Simulation summary

Within r2SCAN, a single As vacancy near where Al2O3 meets the In-terminated (001) face of InAs (8.2 Å into the InAs from interface 2, the lower cation-terminated (001) face of InAs against Al2O3, at a site bonded to 4 In) (remark: one site in one model; one charge is only metastable; includes a wider rearrangement of the stack; a charge may be bound only by the small cell; the same calculation in HSE06 missed its lab check) is found to have a thermodynamic charge-state transition energy (-2/-3) from the valence band top of InAs of 0.91 eV.